First-principles data

hybrid DFT (HSE06) predicts that Sn₂SrSe₅ [Pbam, no. 55] has a calculated energy gap of 0.82 eV.